We ran LDA on Rb substituting for Sr (6-fold site) in Sr3V2O8 (R-3m) (1 in 12) (remark: doubtful: it includes the strain energy of another functional's geometry) and found that its substitution energy is 5.5 eV.
We ran HSE06 on Al substituting for Si (site 5 of 5) in TiW4Si10 (I4/mmm) (5% Al) and found that its density of states within about 0.4 eV of the Fermi level is 0.160 states/eV per atom.
We ran PBEsol on the (311) surface of L12 TiPd3 (thickness t = 3.5 Å) and found that its work function is 4.5 eV.
We ran HSE06 on a neutral H interstitial defect in monoclinic Cs5F4Cl (#12) (30-site supercell) and found that its largest spin moment on one atom is 0.020 μB.
We ran HSE06 on a (110) film of Zr2FeIn (≈9-Å-thick layer with the outermost In substituted by Al, indices in the ordered crystal's lattice basis) and found that its work function is 4.1 eV.
We ran PBEsol on the (100) surface of monoclinic LaCu3P2 (#12) (thickness t = 6.6 Å) and found that its work function is 3.4 eV.
We ran r2SCAN on a neutral Nb-site vacancy (next to 12 Co, 1 Mo and 3 Nb) in trigonal Nb3MoCo8 (#156) (36-site supercell) and found that its mean outward shift of the defect site's first shell of neighbours is -0.046 Å and its largest shift of a host atom is 0.197 Å.
When a substitutional Se impurity at the Sb site in rhombohedral Sr2SbBr (#166) (substituted fraction x = 1/7) is calculated with r2SCAN (remark: doubtful), the substitution energy is -1.4 eV.
When the (101) surface of tetragonal Hf5AlPb2 (#140) (thickness t = 9.8 Å) is calculated with HSE06, the work function is 3.7 eV.
When monoclinic ordered Ga0.5Al0.5P (#12) is calculated with r2SCAN+D4, the volume is 20 Å³/atom.
When the (110) surface of orthorhombic BaCaCdAs2 (#36) (thickness t = 8.6 Å) is calculated with HISS, the calculated smallest direct gap is 1.495 eV.
We ran PBEsol on a neutral Ba self-interstitial in trigonal BaInVF6 (#156) (supercell size: 27 atoms, reference: pure elements) and found that its formation energy is -1.1 eV.